According to HISS, trigonal MnTlSbI6 (11-20) (space group P312) (3.8 Å thick film) has a theoretical energy gap of 2.45 eV.